Simulation summary

Formula, Space group, Theory, Remark, Enthalpy of mixing ΔH_mix from the C2/c end members AuAlS₂ and AuAlSe₂ [meV per atom]
Al1 Au1 S1 Se1, "P1̄, no. 2", r2SCAN+rVV10, doubtful: it includes the strain energy of another functional's geometry, 16.45